Within r2SCAN with HSE06 band edges, Be on Zn's site in ZnInGaO4 [R3m] (in the growth that favours it most, with chemical potentials relative to the elements of -4.85 eV for Be and -2.18 eV for Zn) (remark: an unsure finite-size correction; not checked against measurements) is found to have a charge-state +3 formation energy (E<sub>F</sub> at the VB maximum) of -0.08 eV.